Computed values

formula  space group  functional  result
strontium oxide (Sr4O3)  P4/nmm, No. 129  r²SCAN  formation energy -2.52 eV/atom
Mn4SiO10  P-421m, No. 113  r²SCAN  average volume per atom 8.9 A^3/atom
YFeO3  P63cm  r²SCAN  formation energy -2.79 eV/atom
chromium zinc boride (Cr3ZnB)  P4mm, No. 99  r²SCAN  ρ 5.72 g/cm^3; decomposition energy ΔEd (compound minus competing phases) 444 meV/atom; cohesive energy 3.38 eV/atom; Fermi-level density of states 0.30 per eV per atom